r2SCAN run on AlB2-type ZrB2 finished: crystal density = 6.07 g/cm3, E_hull (compound itself excluded from the hull) = -279 meV atom⁻¹, energy of cohesion = 7.09 eV atom⁻¹, density of states at the Fermi level = 0.09 per eV per atom; vs lab value: density 6.1 g/cm³ (hexagonal, hP3), cohesive energy 7.11 eV per atom (hexagonal, atomization energy from thermochemical data at 298 K)
r²SCAN+rVV10 run on P6_3/mmc BaAgP (10-10) with a Fd-3m Ge (100) overlayer finished: work of interfacial separation = 1.29 J m⁻², shortest interatomic distance across the interface = 2.37 angstrom, interface dipole barrier = 0.911 eV
r²SCAN+rVV10 with HSE06 band edges run on P6/mmm MgB2 (0001)/R-3 CaSnO3 (0001) Schottky contact (remark: this method failed a lab check: a barrier's change between two metals on one substrate) finished: n-type Schottky barrier height = 1.14 eV, p-type Schottky barrier height = 3.66 eV
r²SCAN+rVV10 with HSE06 band edges run on Fm-3m VN (100)/P2_1/m ZrS3 (001) Schottky contact (remark: this method failed a lab check: a barrier's change between two metals on one substrate) finished: n-type Schottky barrier height = 0.0682 eV, p-type Schottky barrier height = 1.90 eV
r²SCAN+rVV10 with HSE06 band edges run on quartz-structured GeO2 (0001) covered by Pt (111) finished: n-type Schottky barrier height = 1.22 eV
dielectric-dependent PBE0 run on a-Er2Si2O7/4H-SiC interface (remark: a learned potential made the glass; 4f levels left out) finished: computed band gap of the dielectric = 7.30 eV
r2SCAN run on BaZr(BO3)2 [R-3, no. 148] finished: shear modulus = 41 GPa, Young's modulus = 108 GPa
r²SCAN+rVV10 run on P63/mmc Nb4AlC3(0001) on Cmcm ZrTe5(010) finished: work of interfacial separation = 1.99 J m⁻², shortest interatomic distance across the interface = 2.71 angstrom, interfacial contact potential = 0.166 eV
r²SCAN+rVV10 with HSE06 band edges run on P6_3/mmc InGaO3 (11-20)/F-43m GaAs (110) finished: valence band offset ΔEv (positive if lower in GaAs) = -2.95 eV, conduction band offset ΔEc (positive if lower in GaAs) = -0.958 eV
r²SCAN+rVV10 with HSE06 band edges run on PbI2/GeBi2Te4 heterobilayer (remark: this method failed a lab check: barrier for holes) finished: valence band offset ΔEv (positive if lower in PbI2) = 1.45 eV
r2SCAN run on Ta2B [I4/mcm, no. 140] finished: heat of formation = -0.59 eV atom⁻¹
r²SCAN+rVV10 run on Al (111) contact to 1L-HfS2 finished: ideal work of separation (unrelaxed) = 0.508 J m⁻², interfacial separation d_int = 2.83 angstrom, work function Φ of the contact = 4.11 eV, change in vacuum level upon adsorption of the 2D material = 0.981 eV
HSE06 + SOC run on In0.1875Al0.125Ga0.6875As/In0.1875Al0.8125As0.8125P0.1875 on GaAs(001) finished: conduction band offset ΔEc (positive if lower in In0.1875Al0.125Ga0.6875As) = 0.192 eV, valence band offset ΔEv (positive if lower in In0.1875Al0.8125As0.8125P0.1875) = 0.478 eV, computed bandgap of In0.1875Al0.125Ga0.6875As = 1.23 eV, computed bandgap of In0.1875Al0.8125As0.8125P0.1875 = 1.90 eV
r²SCAN+rVV10, without spin-orbit coupling, averaged at 300 K, over all directions run on ordered CdTe0.5Se0.5 [P-4m2, no. 115] finished: avg. mh* = 0.60 m₀
r²SCAN+rVV10 run on F-43m NdPdBi (110) with a Pa-3 CuS2 (110) overlayer (remark: this method failed a lab check: work of separation) finished: work of interfacial separation = 2.03 J m⁻²
r²SCAN+rVV10 run on C2/c BiVO4 (110) with a F-43m BeS (110) overlayer finished: work of interfacial separation = 0.625 J m⁻², shortest interatomic distance across the interface = 1.59 angstrom, interface dipole barrier = 1.15 eV
r²SCAN+rVV10 run on Cmc2_1 ZrGeTe4 (010) with a P4_2/mnm IrO2 (100) overlayer (remark: this method failed a lab check: work of separation) finished: work of interfacial separation = 0.677 J m⁻²
r²SCAN+rVV10 run on Fm-3m TiN (100) with a Pm-3m PrMg (100) overlayer, fit 2 finished: work of interfacial separation = 1.57 J m⁻², shortest interatomic distance across the interface = 2.56 angstrom, interfacial contact potential = -0.118 eV
r²SCAN+rVV10 with HSE06 band edges run on Pm-3m MgAg (111)/Pnma BaSi2O5 (100) Schottky contact (remark: this method failed a lab check: a barrier's change between two metals on one substrate) finished: n-type Schottky barrier height = 1.17 eV, p-type Schottky barrier height = 5.51 eV
r²SCAN+rVV10 with HSE06 band edges run on Fm-3m Ag (111)/P-3m1 ZrS2 (0001) Schottky contact (remark: this method failed a lab check: a barrier's change between two metals on one substrate) finished: n-type Schottky barrier height = 0.209 eV, p-type Schottky barrier height = 1.46 eV
r²SCAN+rVV10 with HSE06 band edges run on SrHfO3 (001) covered by Hf (0001) finished: n-type Schottky barrier height = 1.05 eV
HSE06 + SOC run on junction between InxAl1−xAs (x = 0.625) and InAs1−xPx (x = 0.5625), pseudomorphic on InP(001) finished: conduction band offset ΔEc (positive if lower in In0.625Al0.375As) = -0.256 eV, valence band offset ΔEv (positive if lower in InAs0.4375P0.5625) = 0.00385 eV, computed bandgap of In0.625Al0.375As = 1.15 eV, computed bandgap of InAs0.4375P0.5625 = 0.896 eV
r²SCAN+rVV10 run on Pm-3m KMgF3(100) on P-3m1 La2O3(0001) finished: work of interfacial separation = 0.819 J m⁻², shortest interatomic distance across the interface = 2.01 angstrom, interface dipole barrier = 0.0197 eV
r²SCAN with HSE06 band edges run on Y3Si5 on top of SiGe (110) finished: n-type Schottky barrier height = 0.854 eV, p-type Schottky barrier height = 0.181 eV
r²SCAN+rVV10 run on Fm-3m Pd(100) on Fd-3m ZnAl2S4(100) (remark: this method failed a lab check: work of separation) finished: work of interfacial separation = 2.16 J m⁻²
r²SCAN+rVV10 run on Fm-3m YP(100) on Fm-3m ThP(100) finished: work of interfacial separation = 2.23 J m⁻², shortest interatomic distance across the interface = 2.86 angstrom, interfacial contact potential = 1.20 eV
r²SCAN+rVV10 run on P-4m2 AlInAs2 (100) [zincblende (110)] with a P6_3/mmc C (0001) overlayer (remark: this method failed a lab check: work of separation) finished: work of interfacial separation = 0.249 J m⁻²
r²SCAN+rVV10 with HSE06 band edges run on I-42d CuGaSe2 (101)/Fm-3m PbS (110) finished: valence band offset ΔEv (positive if lower in PbS) = 0.0695 eV, conduction band offset ΔEc (positive if lower in PbS) = 0.990 eV
r²SCAN+rVV10 run on Sn(100) on ZnO(10−10) (wurtzite structure) finished: equilibrium interface separation deq = 2.24 angstrom
r²SCAN+rVV10 run on Fm-3m Cu (110) with a P6_3/mmc Tc (10-11) overlayer, fit 2 finished: work of interfacial separation = 3.80 J m⁻², shortest interatomic distance across the interface = 2.41 angstrom, interfacial contact potential = 0.324 eV
r²SCAN+rVV10 run on Pnma LaFeO3 (100) with a P-3m1 MgAl2C2 (10-11) overlayer finished: work of interfacial separation = 1.85 J m⁻², shortest interatomic distance across the interface = 1.77 angstrom, interface dipole barrier = -0.167 eV
r²SCAN+rVV10 run on P4/mmm MnPd (110) with an Imm2 Cu2GeTe3 (101) overlayer finished: work of interfacial separation = 1.59 J m⁻², shortest interatomic distance across the interface = 2.70 angstrom, interfacial contact potential = 0.293 eV